Calculated properties

compound	space group	theory	N(E) within ~0.4 eV of EF [states/eV per atom]
ordered Ta0.5Nb0.5WSe0.5S3.5	Pm	rev-vdW-DF2	0.345